Calculated properties

formula, system, method, remark, adsorption energy per H2O relative to the bare film (negative if favorable) [eV]
"slab model of the orthorhombic Pca21 HfO2 (001) surface (free-standing, 6 cation layers)", "polar axis along c, uptake of 3 H2O per face per 26 Å² cell, face polarity as cut", LDA on r2SCAN+rVV10 geometries, "the same calculation in r2SCAN+rVV10 missed its lab check; the film left that phase as it relaxed, and what it became depends on the search; rough, as the bare film leaves this phase", -1.573